{"formula": "orthorhombic LaAu", "sg": "#62", "case": "structure optimized with r2SCAN, axes chosen so that a > c > b", "xc": "LAK", "specific Sharvin conductance, (001) plane [×10¹⁵ S/m²]": 0.326, "specific Sharvin conductance, (100) plane [×10¹⁵ S/m²]": 0.299, "specific Sharvin conductance, (010) plane [×10¹⁵ S/m²]": 0.282, "specific Sharvin conductance, (110) plane [×10¹⁵ S/m²]": 0.294, "specific Sharvin conductance, (101) plane [×10¹⁵ S/m²]": 0.335, "specific Sharvin conductance, (011) plane [×10¹⁵ S/m²]": 0.300}
{"formula": "alpha-GeSe", "sg": "Pnma", "case": "Sn on Se's site, with the pure elements as reservoirs", "xc": "HSE06", "remark": "not checked against measurements", "defect formation energy E^f for a mid-gap Fermi level [eV]": 2.17, "lowest-formation-energy charge state at midgap [e]": 0.00, "E_f(q = 0, EF = E_VBM) [eV]": 2.17, "E_f(q = -1, EF = E_VBM) [eV]": 2.98, "E_f(q = -2, EF = E_VBM) [eV]": 3.79}
{"formula": "amorphous oxide with a metal composition of In:Ga:Zn = 4:1:1", "case": "In atom (bonded to 5 O at 2.04 to 2.36 Å), quenched, defect-free, sample ID 3", "xc": "HSE06 on r²SCAN geometries", "remark": "such values missed their lab check, which had only other elements; a learned potential made the glass", "nuclear quadrupole interaction constant C_Q(¹¹⁵In) [MHz]": -309}
{"formula": "gaseous PbS", "case": "name: lead monosulfide", "xc": "ωB97M-V//ωB97X-D3(BJ)", "contribution of sulfur 3p atomic orbitals to the molecular orbital that loses an electron on vertical ionization [%]": 79, "contribution of lead 6p atomic orbitals to the molecular orbital that loses an electron on vertical ionization [%]": 19, "root-mean-square (RMS) radius of the orbital from which the electron is removed in vertical ionization [Å]": 1.5}
{"formula": "SiH₂F₂ adspecies on the Si termination of Mo₃Si(110)", "xc": "rev-vdW-DF2", "vibrational zero-point energy change accompanying adsorption [eV]": 0, "Bader charge on the adsorbate (net) [e]": -0.49, "work function change upon adsorption at one adsorbate per 1.35 nm² [eV]": 0.42, "highest harmonic vibrational frequency of the adsorbate [cm-1]": 1574}
{"formula": "gas-phase reaction ZrCl3(NEt2) → ZrCl3(NHEt) + C2H4", "xc": "PBE0-D3(BJ)", "remark": "not checked against measurements", "single-step barrier height in enthalpy at 298 K [kJ mol⁻¹]": 300.5, "activation entropy ΔS‡ at T = 298 K and p = 1 bar for a single step [J/(mol K)]": 5}
{"formula": "vacuum-separated HfO₂ (100) slab containing 6 cation layers and constructed from the monoclinic structure (space group P21/c)", "case": "peroxide-type oxygen adsorption on both sides, 1 O per side per 27 Å² cell", "xc": "r²SCAN+rVV10", "remark": "not checked against measurements", "interlayer spacing between cation layers 1 and 2 (numbered from the surface with the higher vacuum level) [Å]": 2.200, "interlayer spacing between cation layers 2 and 3 (numbered from the surface with the higher vacuum level) [Å]": 2.782, "interlayer spacing between cation layers 3 and 4 (numbered from the surface with the higher vacuum level) [Å]": 2.234, "interlayer spacing between cation layers 4 and 5 (numbered from the surface with the higher vacuum level) [Å]": 2.785, "interlayer spacing between cation layers 5 and 6 (numbered from the surface with the higher vacuum level) [Å]": 2.205}
{"formula": "amorphous phase of InGaZnO₄ (3 K/ps quench)", "case": "O atom (neighbours Ga at 1.83 Å (which has 4 O), Zn at 1.93 Å (5 O), In at 2.05 Å (5 O)), melt-quench model no. 3, without defects, 1 eV smearing, energy calibration from the experimental ZnO peak position", "xc": "r²SCAN with half a core hole", "remark": "such values missed their lab check; a learned potential made the glass", "rising-edge energy at 0.25 Mb in the O K-edge absorption spectrum [eV]": 532.00, "normalized first moment of the O K-edge XAS spectrum over 528–548 eV [eV]": 538.70, "O K-edge XAS peak position (1st of 3 peaks) [eV]": 535.9, "O K-edge photoabsorption peak location (no. 2 of 3) [eV]": 541.9, "energy of the 3rd of 3 absorption maxima at the oxygen K edge [eV]": 545.2}
{"formula": "MeSH adsorbed on bare C54-TiSi2(001)", "case": "molecular adsorbate, areal density 0.64 nm⁻²", "xc": "r²SCAN+rVV10", "remark": "the thin slab distorts; the surface is metastable, as it has a lower form", "Bader charge on the adsorbate (net, positive for electron loss) [e]": -0.03, "adsorption-induced work function change [eV]": -0.40}
{"formula": "one Mo adatom on Mo(110) with substitutional Ta at x = 0.25 in the first atomic layer", "xc": "transition-state theory on RPBE with r²SCAN+rVV10's prefactor", "remark": "not checked against measurements; the added element's arrangement is assumed", "k_hop per path along the easiest direction (T = 25 °C) [s⁻¹]": 2.3e-06, "k_hop per path along the easiest direction (T = 100 °C) [s⁻¹]": 0.0095, "k_hop per path along the easiest direction (T = 250 °C) [s⁻¹]": 130, "k_hop per path along the easiest direction (T = 400 °C) [s⁻¹]": 24000}
{"formula": "the coincidence interface of Ir(111) with TiN(001)", "case": "matched at 16:11 surface cells, rotated by 4.3°, TiN strained by 3.6% and 0.3%", "xc": "RPBE", "remark": "not checked against measurements; an idealized interface; the partner is strained, as a thick film wouldn't be; a lower structure may exist", "work of separation on the Ir side of the interface, with the Ir interfacial layer left behind [J m⁻²]": 3.29}
{"formula": "Si(001)-2×1 with all other surface sites capped by H", "case": "band of the bend of SiH bonded to Cl and two Si (mixed with the wag of SiH2 bonded to two Si; the lower in wavenumber of 2 such; one mode per cell) at the reacting site before the step Cl* + H* → HCl(g) (with one atom from each of two neighbouring top atoms that aren't dimerised (SiH-Cl and SiH-H); each site atom also has an outer H), 2.4 nm² per periodic cell", "xc": "rev-vdW-DF2", "remark": "not checked against measurements", "surface-normal component of the infrared intensity per cell [km/mol]": 0.0}